Simulation summary

a free-standing (101) film of 6 cation layers cut from tetragonal (P42/nmc) ZrO2, indexed on a 3.6 × 3.6 × 5.2 Å cell, bare, doped with 1 Ge for Zr per 45 Å² cell, dopants in the middle layers / PBEsol on r²SCAN+rVV10 geometries (remark: not checked against measurements) / Ge doping energy ΔE with uptake of GeO$_2$ (rutile) and release of ZrO$_2$ (monoclinic) 0.161 eV per Ge / absolute change in vacuum-level offset upon doping 0.02 eV
unsupported (101) nanosheet comprising 6 cationic layers of t-Hf$_{0.5}$Zr$_{0.5}$O$_2$ (P42/nmc), indexed on a 3.6 × 3.6 × 5.2 Å cell, Hf and Zr in alternate planes, bare, doped with 1 Ge for Hf per 45 Å² cell, dopants in the middle layers / r²SCAN on r²SCAN+rVV10 geometries (remark: not checked against measurements) / Ge doping energy ΔE with uptake of GeO$_2$ (rutile) and release of HfO$_2$ (monoclinic) 0.109 eV per Ge / absolute change in vacuum-level offset upon doping 0.03 eV